Crystal & Space group & Case & Theory & Remark & Result \\
\hline
Ga4SbAs3 & P-43m & - & r²SCAN and r²SCAN+rVV10 & - & highest LO frequency of the IR-active modes 273 cm⁻¹ \\
As2Se3 & P-3m1 & holes & r²SCAN + spin-orbit coupling & The undoped crystal's own electrons and holes change the coefficient by 10 μV/K or more up to 10¹⁸ per cm³ at 600 K and up to 10¹⁹ at 900 K, and the second set's often at heavier doping and lower temperature too. Those values, of which some even have their sign reversed, hang on the gap, and on giving electrons and holes the same relaxation time. r2SCAN usually makes a gap too narrow. HSE06 gives these bands a gap of 0.83 eV & thermoelectric power at 900 K and a carrier density of 1e+18 cm⁻³ -44 μV/K; thermoelectric power at 900 K and a carrier density of 1e+19 cm⁻³ 357 μV/K; thermoelectric power at 900 K and a carrier density of 1e+20 cm⁻³ 341 μV/K; thermoelectric power at 900 K and a carrier density of 1e+21 cm⁻³ 158 μV/K \\
Zr3NbC4 & R-3m & - & DFT (r2SCAN) & without LO-TO splitting & highest optical phonon frequency at Γ 685 cm⁻¹ \\
Cu2SO4 & Fddd & electron carriers & HSE06 + spin-orbit coupling & - & (S²σ/τ)_max at T = 300 K 4.1 ×10¹⁰ W/(m K² s); (S²σ/τ)_max at T = 600 K 11 ×10¹⁰ W/(m K² s); (S²σ/τ)_max at T = 900 K 20 ×10¹⁰ W/(m K² s) \\
MnZrSe3 & P21/m & T = 300 K & r²SCAN+rVV10 & - & phonon thermal conductivity (κph) 1.8 W/m·K; monoisotopic lattice thermal conductivity 1.8 W/m·K; phonon thermal conductivity for a grain size of 100 nm 1.4 W/m·K; thermal diffusivity of the lattice 1.0 mm²/s; constant-volume heat capacity 1.70 MJ/(m³ K); heat-capacity-weighted relative anharmonic linewidth (% of phonon frequency) 2.9 \\
Rh2VGe & I4/mmm & - & DFT-PBEsol & - & resistivity ρa at T = 300 K 79 μΩ·cm; ρ (I ∥ c) at 300 K 26 μΩ·cm \\
weberite Pb2Sb2O7 & Ima2 & - & DFT (r2SCAN) & - & vibrational frequency with the highest IR intensity 602 cm⁻¹; intensity of the strongest IR band 1143 km/mol; total integrated IR intensity 9780 km/mol; highest LO frequency of the IR-active modes 758 cm⁻¹ \\
BaTiGe3O9 & P-6c2 & - & DFT (r2SCAN) & - & maximum Pockels coefficient r_max 1.35 pm/V; max. electro-optic FOM (n³r) 8.23 pm/V; maximum electro-optic figure of merit n³r/ε (ε along the field) 0.73 pm/V \\
Sr2MnUO6 & P21/c & - & r²SCAN+U & - & mean Sr on-site force constant 105 N/m; mean Mn on-site force constant 129 N/m; mean U on-site force constant 672 N/m; mean O on-site force constant 140 N/m \\
Bi2ZnZrO6 & R3 & holes & r²SCAN + spin-orbit coupling & - & thermoelectric power at 600 K and a carrier density of 1e+18 cm⁻³ 822 μV/K; thermoelectric power at 600 K and a carrier density of 1e+19 cm⁻³ 624 μV/K; thermoelectric power at 600 K and a carrier density of 1e+20 cm⁻³ 425 μV/K; thermoelectric power at 600 K and a carrier density of 1e+21 cm⁻³ 226 μV/K \\
KTbGeS4 & P21 & T = 600 K & r²SCAN+rVV10 & - & phonon thermal conductivity (κph) 0.65 W/m·K; monoisotopic lattice thermal conductivity 0.65 W/m·K; phonon thermal conductivity for a grain size of 100 nm 0.58 W/m·K; thermal diffusivity of the lattice 0.40 mm²/s; constant-volume heat capacity 1.63 MJ/(m³ K); heat-capacity-weighted relative anharmonic linewidth (% of phonon frequency) 6.9 \\
Cd2SnGeP4 & I-4 & - & HSE06 + spin-orbit coupling & - & undoped Seebeck coefficient α at 900 K (scattering rate ∝ DOS) -794 μV/K \\
elpasolite Cs2NaYBr6 & Fm-3m & electron carriers & r²SCAN + spin-orbit coupling & - & thermoelectric power at 600 K and a carrier density of 1e+18 cm⁻³ -753 μV/K; thermoelectric power at 600 K and a carrier density of 1e+19 cm⁻³ -554 μV/K; thermoelectric power at 600 K and a carrier density of 1e+20 cm⁻³ -357 μV/K; thermoelectric power at 600 K and a carrier density of 1e+21 cm⁻³ -166 μV/K \\
YPt2Sn & P63/mmc & - & DFT (r2SCAN) & - & Drude plasma frequency in the a direction 5.5 eV; ωp (E ∥ c) 3.2 eV \\
Na7Al3O8 & P-1 & electrons & HSE06 + spin-orbit coupling & - & (S²σ/τ)_max at T = 300 K 2.7 ×10¹⁰ W/(m K² s); (S²σ/τ)_max at T = 600 K 7.7 ×10¹⁰ W/(m K² s); (S²σ/τ)_max at T = 900 K 14 ×10¹⁰ W/(m K² s) \\
B6As & R-3m & - & DFT (r2SCAN) & - & Fröhlich α for holes 0.079; Fröhlich α for electrons 0.063 \\